Computed values

formula & space group & theory & mean distance from the Cu site to its 2 nearest neighbours [Å] \\
\hline
Na6LiCuS4 & C2/m & DFT (PBEsol) & 2.140 \\